## tetragonal Cu<sub>6</sub>HfSb (space group P4/mmm, tetragonal)
DFT-PBEsol results
near-Fermi-level density of states (DOS, window half-width ≈ 0.2 eV): 0.362 states/eV per atom

## rhombohedral ZnLiSeH (space group R-3m, rhombohedral)
DFT (LDA) results
remark: doubtful: it relaxed to a cell whose proportions differ from the given one's by over 8%
effective mass of electrons: 0.39 mₑ

## monoclinic MgSbTe<sub>2</sub>I (space group C2/m, monoclinic)
DFT-PBEsol results
mean atomic volume: 32 Å^3/atom

## trigonal ordered Cd<sub>0.375</sub>Zn<sub>0.625</sub>S<sub>0.5</sub>Se<sub>0.5</sub> (space group P3m1, trigonal)
DFT (r2SCAN) results
m<sub>h</sub>* (harmonic average over directions): 0.436 mₑ

## tetragonal K<sub>4</sub>Cd<sub>4</sub>As<sub>2</sub>BiSb (space group I4mm, tetragonal)
DFT (r2SCAN) results
mean atomic volume: 30 Å^3/atom

## rhombohedral CuCo<sub>8</sub>Hf<sub>3</sub> (space group R3m, rhombohedral)
rMS-RPBEl results
near-Fermi-level density of states (DOS, window half-width ≈ 0.4 eV): 0.868 states/eV per atom
spin polarization near E<sub>F</sub>: -30.93 %
largest on-site spin moment: 1.302 Bohr magnetons

## rhombohedral manganese hexafluorotitanate (space group R-3, rhombohedral)
DFT-PBEsol results
compression modulus: 12 GPa

## triclinic C<sub>8</sub>H<sub>12</sub>Cl<sub>4</sub>N<sub>4</sub>O<sub>2</sub>V<sub>2</sub> (space group P-1, triclinic)
LDA+U results
largest on-site spin moment: 1.012 Bohr magnetons

## tetragonal NiAg<sub>8</sub> (space group I4/mmm, tetragonal)
DFT (r2SCAN) results
elastic constant C<sub>33</sub>: 133.3 GPa
elastic constant C<sub>44</sub>: 54.44 GPa
ν (Hill average): 0.365
longitudinal sound velocity v<sub>l</sub> (polycrystalline): 3.885 km s⁻¹
shear sound speed (polycrystalline): 1.791 km s⁻¹
Debye characteristic temperature from elastic data: 236.0 K

## CsNdO2 (space group R-3m)
SevenNet-l3i5 (machine-learned potential) results
VRH shear modulus G: 35.36 GPa
E<sub>VRH</sub>: 90.96 GPa
elastic constant C<sub>11</sub>: 153.8 GPa
elastic constant C<sub>12</sub>: 53.38 GPa
elastic constant C<sub>13</sub>: 29.43 GPa
elastic constant C<sub>33</sub>: 117.5 GPa

## Ni6Al5Ga (space group Cmmm)
DFT-PBEsol results
Debye characteristic temperature from elastic data: 503.5 K

## Sr2Rh4NiBi3 (space group P-4m2), on the lattice of Sr2Rh4NiSb3
DFT-PBEsol results
near-Fermi-level density of states (DOS, window half-width ≈ 0.2 eV): 0.780 states/eV per atom
spin polarization near E<sub>F</sub>: -7.07 %
largest on-site spin moment: 0.325 Bohr magnetons

## orthorhombic Co<sub>5</sub>RhMo<sub>2</sub> (space group Amm2, orthorhombic)
hybrid DFT (HSE06) results
net magnetic moment μ: 0.9 μ_B/atom

## orthorhombic TaZrN<sub>2</sub> (space group Pmma, orthorhombic)
DFT-PBEsol results
remark: without LO-TO splitting
ω<sub>max</sub>(Γ): 669 1/cm

## monoclinic ordered GeS<sub>1.5</sub>Se<sub>0.5</sub> (space group Pm, monoclinic)
rev-vdW-DF2 results
mean atomic volume: 21 Å^3/atom

## orthorhombic VTaGe (space group Imma, orthorhombic), -2.4% uniaxial strain along [100]
DFT (LDA) results
near-Fermi-level density of states (DOS, window half-width ≈ 0.2 eV): 0.732 states/eV per atom